Calculated properties

A neutral Cd-site vacancy (V_Cd) (site 2 of 4) in monoclinic Cd4MgSeTe4 in Cm (30-atom cell) was studied in DFT-r2SCAN, where its average outward displacement of the defect's nearest neighbors equals -0.156 angstrom and its maximum host-atom displacement equals 0.284 angstrom.
Within DFT-r2SCAN, a neutral Sb-site vacancy (V_Sb) (site 5 of 6) in monoclinic Al5InSb6 in Pm (24-atom cell) is found to have an average outward displacement of the defect's nearest neighbors of -0.174 angstrom and a maximum host-atom displacement of 0.680 angstrom.
A neutral Rh-on-Ca antisite in Ca2Rh6B in Fm-3m (36-atom cell) was studied in DFT-r2SCAN, where its average outward displacement of the defect's nearest neighbors equals -0.133 angstrom and its maximum host-atom displacement equals 0.136 angstrom.
Within DFT-r2SCAN, a neutral Ge-site vacancy (V_Ge) (next to 8 Ti and 2 W) in monoclinic Ge3Ti4W in C2/c (32-atom cell) is found to have an average outward displacement of the defect's nearest neighbors of -0.035 angstrom and a maximum host-atom displacement of 0.196 angstrom.
A neutral Mg-site vacancy (V_Mg) in tetragonal MgTiZn2 in P4/mmm (32-atom cell) was studied in DFT-r2SCAN, where its average outward displacement of the defect's nearest neighbors equals -0.090 angstrom and its maximum host-atom displacement equals 0.186 angstrom.
A neutral Mg-on-Se antisite (Mg_Se) (site 2 of 4) in trigonal Cd3Mg3Se4Te2 in P3m1 (48-atom cell) was studied in DFT-r2SCAN, where its average outward displacement of the defect's nearest neighbors equals -0.272 angstrom.
A neutral Rb-on-Ag antisite in RbAg2FeV2O8 in P-3 (42-atom cell) was studied in DFT-r2SCAN (remark: not the ground state), where its average outward displacement of the defect's nearest neighbors equals 0.240 angstrom and its maximum host-atom displacement equals 0.281 angstrom.
Within DFT-r2SCAN, a neutral Ni-site vacancy (V_Ni) (site 2 of 3) in orthorhombic Ni3Pt in Cmmm (32-atom cell) is found to have an average outward displacement of the defect's nearest neighbors of -0.019 angstrom and a maximum host-atom displacement of 0.054 angstrom.
A neutral K-site vacancy (V_K) in trigonal H6K2Si (54-atom cell) was studied in DFT-r2SCAN, where its average outward displacement of the defect's nearest neighbors equals 0.074 angstrom and its maximum host-atom displacement equals 0.178 angstrom.
Within DFT-PBEsol, a neutral S-site vacancy (V_S) (next to 1 Cu, 2 In and 1 Sn) in orthorhombic AgCuIn2S8Sn2 in Imm2 (28-atom cell) is found to have an average outward displacement of the defect's nearest neighbors of 0.243 angstrom and a maximum host-atom displacement of 0.798 angstrom.
A neutral O-site vacancy (V_O) (next to 3 In and 1 Zn) in rhombohedral AlIn3O8Zn2 in R-3m (28-atom cell) was studied in DFT-HSE06, where its average outward displacement of the defect's nearest neighbors equals -0.076 angstrom and its maximum host-atom displacement equals 0.086 angstrom.
A neutral Si-on-Sn antisite (Si_Sn) (next to 1 Ge, 1 Si and 2 Sn) in monoclinic Ge4Si3Sn5 in Cm (36-atom cell) was studied in DFT-r2SCAN, where its average outward displacement of the defect's nearest neighbors equals -0.175 angstrom and its maximum host-atom displacement equals 0.185 angstrom.
Within DFT-r2SCAN, a neutral Ag-site vacancy (V_Ag) (site 1 of 2) in monoclinic Ag2GeIn2Se6 in Cc (44-atom cell) is found to have an average outward displacement of the defect's nearest neighbors of -0.059 angstrom and a maximum host-atom displacement of 0.179 angstrom.
Within DFT-r2SCAN, a neutral Ni-on-Rh antisite (Ni_Rh) (site 2 of 3) in trigonal Al6NiRh3 in P3m1 (30-atom cell) is found to have an average outward displacement of the defect's nearest neighbors of -0.025 angstrom and a maximum host-atom displacement of 0.037 angstrom.
A neutral S-on-Se antisite in MgZn2S2Se in Cm (36-atom cell) was studied in DFT-r2SCAN, where its average outward displacement of the defect's nearest neighbors equals -0.088 angstrom and its maximum host-atom displacement equals 0.099 angstrom.
A neutral Ir vacancy in V7Ir in I4/mmm (32-atom cell) was studied in DFT-r2SCAN, where its average outward displacement of the defect's nearest neighbors equals -0.072 angstrom and its maximum host-atom displacement equals 0.072 angstrom.
A neutral N vacancy (next to 6 Ta) in Ta3Nb2C2N3 in P3m1 (40-atom cell) was studied in DFT-r2SCAN, where its average outward displacement of the defect's nearest neighbors equals 0.028 angstrom and its maximum host-atom displacement equals 0.029 angstrom.
Within DFT-r2SCAN, a neutral Mo-on-Nb antisite (Mo_Nb) in tetragonal MoNb2W in P4/mmm (32-atom cell) is found to have an average outward displacement of the defect's nearest neighbors of -0.025 angstrom and a maximum host-atom displacement of 0.025 angstrom.
Within DFT-PBEsol, a neutral U-on-Al antisite (U_Al) (12-fold site) in tetragonal Al8Cu4U in I4/mmm (26-atom cell) is found to have an average outward displacement of the defect's nearest neighbors of 0.030 angstrom and a maximum host-atom displacement of 0.386 angstrom.
Within DFT-r2SCAN, a neutral Mg vacancy in SrMg2WN4 in Pmn21 (32-atom cell) is found to have an average outward displacement of the defect's nearest neighbors of 0.241 angstrom and a maximum host-atom displacement of 0.347 angstrom.
A neutral Mg-site vacancy (V_Mg) in tetragonal AuCu2Mg in P4/mmm (32-atom cell) was studied in DFT-r2SCAN, where its average outward displacement of the defect's nearest neighbors equals -0.060 angstrom and its maximum host-atom displacement equals 0.070 angstrom.
Within DFT-r2SCAN, a neutral O-site vacancy (V_O) (next to 3 Mn) in rhombohedral Mn3O7Zn in R-3 (44-atom cell) (remark: not the ground state) is found to have an average outward displacement of the defect's nearest neighbors of 0.089 angstrom and a maximum host-atom displacement of 0.212 angstrom.
Within DFT-r2SCAN, a neutral Cu-on-Hf antisite (Cu_Hf) in cubic CuFeHf2 in Fm-3m (32-atom cell) is found to have an average outward displacement of the defect's nearest neighbors of -0.013 angstrom and a maximum host-atom displacement of 0.074 angstrom.
A neutral Mg-on-Sn antisite (Mg_Sn) in tetragonal Mg3SnZn2 in P4/mmm (54-atom cell) was studied in DFT-r2SCAN, where its average outward displacement of the defect's nearest neighbors equals -0.042 angstrom and its maximum host-atom displacement equals 0.166 angstrom.
A neutral Ni-site vacancy (V_Ni) in hexagonal Ni2Si3 in P6_3/mmc (40-atom cell) was studied in DFT-r2SCAN, where its average outward displacement of the defect's nearest neighbors equals -0.040 angstrom and its maximum host-atom displacement equals 0.245 angstrom.
A neutral Co-site vacancy (V_Co) in tetragonal Al4CoFe2 in I4/mmm (28-atom cell) was studied in DFT-r2SCAN, where its average outward displacement of the defect's nearest neighbors equals 0.005 angstrom and its maximum host-atom displacement equals 0.051 angstrom.
A neutral Ti vacancy (site 1 of 2) in TiNbN2 in P2/m (24-atom cell) was studied in DFT-r2SCAN, where its average outward displacement of the defect's nearest neighbors equals 0.045 angstrom and its maximum host-atom displacement equals 0.164 angstrom.
Within DFT-r2SCAN, a neutral In-site vacancy (V_In) (site 1 of 3) in monoclinic AsIn5P4 in C2/m (30-atom cell) is found to have an average outward displacement of the defect's nearest neighbors of 0.116 angstrom and a maximum host-atom displacement of 0.144 angstrom.
A neutral vanadium-site vacancy (v_V) (site 2 of 2) in hexagonal GeN2SiV4 in P-6m2 (32-atom cell) was studied in DFT-r2SCAN, where its average outward displacement of the defect's nearest neighbors equals -0.010 angstrom and its maximum host-atom displacement equals 0.068 angstrom.
Within DFT-r2SCAN, a neutral Au-site vacancy (V_Au) (site 3 of 3) in tetragonal Au5Hf3 in P4/mmm (32-atom cell) is found to have an average outward displacement of the defect's nearest neighbors of -0.064 angstrom and a maximum host-atom displacement of 0.175 angstrom.
A neutral P-site vacancy (V_P) (site 1 of 4) in orthorhombic Al3As3Ga4P4 in Imm2 (28-atom cell) was studied in DFT-r2SCAN, where its average outward displacement of the defect's nearest neighbors equals -0.112 angstrom and its maximum host-atom displacement equals 0.747 angstrom.
Within DFT-PBEsol, a neutral O vacancy in Cs2UO2Cl4 in C2/m (36-atom cell) is found to have an average outward displacement of the defect's nearest neighbors of 0.355 angstrom and a maximum host-atom displacement of 0.362 angstrom.